First-principles data

| Compound | Space group | Functional | ⟨d_NN⟩ for Cs [Å] |
|---|---|---|---|
| Cs₃RbOBr₂ | Immm | DFT-HSE06 | 2.820 |